We ran rev-vdW-DF2 on the Si-terminated TiSi(210) slab with SiBrI adsorbed (bulk axes b < c < a) and found that its smallest bond length between Br of the adsorbate and Ti of the surface is 2.67 Å, its smallest bond length between Si of the adsorbate and Ti of the surface is 2.45 Å, its shortest Si_ads–Si_surf distance is 2.83 Å, its smallest bond length between I of the adsorbate and Ti of the surface is 2.89 Å, its adsorbate Br–Si bond length is 2.43 Å and its adsorbate Si–I bond length is 2.67 Å. We ran optB88-vdW on Br2 adsorbed on bare C54-TiSi2(001) (coverage 0.64 per nm², reacted: split into 2 × Br (on Ti), 1 Br-Br bond opened) (remark: the thin slab distorts; the surface is metastable, as it has a lower form) and found that its shortest Br_ads–Ti_surf bond distance is 2.43 Å.